Computed values

Calculations on a free-standing (010) film of 2 cation layers cut from polar orthorhombic (Pca21) ZrO2 (polar axis c, with 2 H2O taken up on each face per 27 Å² cell) with one-shot HSE06 on r2SCAN+rVV10 orbitals and geometries (remark: the same calculation in r2SCAN+rVV10 missed its lab check) yield an E_surf (mean of both faces, relative to the crystal and free H2O at 0 K) of -0.05 J/m^2.